Calculated properties

Q: What does r2SCAN meta-GGA give for a Ga atom (bonded to 5 O at 1.86 to 2.08 Å) in a-InGaZnO4 obtained at a quenching rate of 270 K ps⁻¹ (defect-free, melt-quenched sample 1) (remark: such values missed their lab check; a learned potential made the glass)?
A: The nuclear quadrupole coupling constant C_Q of ⁷¹Ga is 16.6 MHz and the η (EFG) is 0.39.